Simulation summary

Calculations on the reaction Ir(EtCp)(cod)* → Ir(cyclo[C(CHCH3)CHCHCHCH])(cod)* + H* on Ir(211) (cod: 1,5-cyclooctadiene) with rev-vdW-DF2 (remark: this method missed its lab check; an adsorbate's ring lies on the surface, and has nearly left its metal) yield an activation energy (E_a) relative to the adsorbed reactant state of 0.73 eV.

Calculations on the reaction Rh(C2H4)2(acac)* → Rh(CH3C(O)CHC(CH2)O)(C2H4)2* + H* on Rh(111) precovered with 15.9 Si per nm² (1.57 nm² cell, acac: acetylacetonate) with optB88-vdW//rev-vdW-DF2 (remark: the same calculation in rev-vdW-DF2 missed its lab check on clean surfaces' barriers) yield an activation energy (E_a) relative to the adsorbed reactant state of 1.79 eV, a reverse activation barrier from the separately adsorbed products of 2.49 eV and an E_TS − E(gas-phase reactant) of 0.58 eV.

Calculations on the reaction Ti(N(CH3)2)3(Cp)* → Ti(N(CH3)2)3* + (Cp)* on Si/Ti-terminated C54-TiSi2(131) (axes a < b < c) with RPBE//rev-vdW-DF2 (remark: an adsorbate's ring lies on the surface, and has nearly left its metal; the reactant is unbound in this method, so this means little) yield an activation energy (E_a) relative to the adsorbed reactant state of 0.13 eV.

With RPBE//rev-vdW-DF2, we obtain for the reaction Al(Me-amd)* → Al* + Me-amd* on Al-terminated Ni2Al3(10-11) (Me-amd: N,N'-dimethylacetamidinate) an activation energy (E_a) relative to the adsorbed reactant state of 0.59 eV.

With rev-vdW-DF2, we obtain for MoO2Cl2* → MoOCl2* + O* on Mo(321) precovered with 16.2 B/nm² (supercell area of 1.11 nm²) (remark: this method missed its lab check on clean surfaces' barriers; it may split as it lands; the search may have missed a lower arrangement of the layer) an activation energy (E_a) relative to the adsorbed reactant state of 1.11 eV.

With optB88-vdW//rev-vdW-DF2, we obtain for F loss from MoF6* to give MoF5* and F* on the Si-terminated (112) facet of tetragonal-phase MoSi2 already carrying 6.5 Cl adatoms per nm² (supercell area of 1.24 nm²) (remark: the same calculation in rev-vdW-DF2 missed its lab check on clean surfaces' barriers; the surface itself rearranges; the layer rearranges into a higher form than its reference, and a lower one may exist; may include a further rebuilding of the surface) an activation energy (E_a) relative to the adsorbed reactant state of 0.20 eV.

With rev-vdW-DF2, we obtain for Si2H6* → SiH3SiH2* + H* on Ru(0001) precovered with 5.9 Cl/nm² (supercell area of 1.02 nm²) (remark: this method missed its lab check on clean surfaces' barriers; an adsorbate has partly split; it may split as it lands) an activation energy (E_a) relative to the adsorbed reactant state of 0.03 eV.

With optB88-vdW//rev-vdW-DF2, we obtain for CH3CH2CH2C(a) → CH3CH2CHC(a) + H(a) on CoSi2(110)-Co/Si (remark: the same calculation in rev-vdW-DF2 missed its lab check) an activation energy (E_a) relative to the adsorbed reactant state of 0.90 eV.

With rev-vdW-DF2, we obtain for the reaction RuCl2(CO)3* → RuCl2(CO)2* + CO* on Ru/Si-terminated CsCl-type RuSi(110) precovered with 3.1 N(CH3)2 per nm² (supercell area of 0.97 nm²) (remark: this method missed its lab check on clean surfaces' barriers; the surface itself rearranges; the layer rearranges into a higher form than its reference, and a lower one may exist; further bonds break past the saddle) an activation energy (E_a) relative to the adsorbed reactant state of 0.67 eV, an E_TS − E(gas-phase reactant) of -2.47 eV and a ΔΔE_TS (covered − clean, each vs. gas phase) of 0.18 eV.

With RPBE//rev-vdW-DF2, we obtain for the formation of SiBrCl* and Br* from adsorbed SiBr2Cl on (010)-oriented ScSi with Sc/Si surface termination (Miller indices for c < a < b) (remark: the saddle has no imaginary mode on a rigid slab; the barrier may be too low, as DFT didn't follow the whole path) an activation energy (E_a) relative to the adsorbed reactant state of 0.02 eV.

With optB88-vdW//rev-vdW-DF2, we obtain for the reaction Ti(N(CH3)2)2Cl* → Ti(N(CH3)2)Cl* + N(CH3)2* on N/Ti-terminated TiN(100) (remark: the same calculation in rev-vdW-DF2 missed its lab check) an activation energy (E_a) relative to the adsorbed reactant state of 1.50 eV.

With RPBE//rev-vdW-DF2, we obtain for the decomposition of CH3C(CH2)N* into CH3C(CH)N* and H* over Ni/Si-terminated NiSi(010) (lattice constants ordered b < a < c) an activation energy (E_a) relative to the adsorbed reactant state of 1.23 eV.

With rev-vdW-DF2, we obtain for CH3C(CH2)N* → CH3C(CH)N* + H*, Al/Cu-terminated θ-CuAl2(101) (remark: this method missed its lab check; the surface itself rearranges) an activation energy (E_a) relative to the adsorbed reactant state of 1.02 eV.

Calculations on the reaction HfCp2Cl2* → HfCpCl2* + (Cp)* on Hf/N-terminated HfN(100) with r2SCAN+rVV10//rev-vdW-DF2 (remark: the same calculation in rev-vdW-DF2 missed its lab check; DFT didn't follow the whole path) yield an activation energy (E_a) relative to the adsorbed reactant state of 0.02 eV and an E_TS − E(gas-phase reactant) of -2.25 eV.

With optB88-vdW//rev-vdW-DF2, we obtain for hydrogen transfer to the surface (AlH(CH3)2* → Al(CH3)2* + H*) on Al-terminated RuAl(100) with an initial Al adatom density of 14.9 nm⁻² (supercell area of 1.07 nm²) (remark: the same calculation in rev-vdW-DF2 missed its lab check on clean surfaces' barriers; the barrier may be too high, as the path starts above the reactants' lowest state; the layer is metastable) an activation energy (E_a) relative to the adsorbed reactant state of 0.39 eV, a reverse activation barrier from the separately adsorbed products of 0.27 eV, an E_TS − E(gas-phase reactant) of -1.12 eV and a ΔΔE_TS (covered − clean, each vs. gas phase) of -0.19 eV.

With optB88-vdW//rev-vdW-DF2, we obtain for the reaction Cu(iPr-amd)* → Cu* + iPr-amd* on Al/Cu-terminated η2-CuAl(001) (axes b < c < a) (iPr-amd: N,N'-diisopropylacetamidinate) (remark: the same calculation in rev-vdW-DF2 missed its lab check) an activation energy (E_a) relative to the adsorbed reactant state of 0.73 eV and an E_TS − E(gas-phase reactant) of -3.71 eV.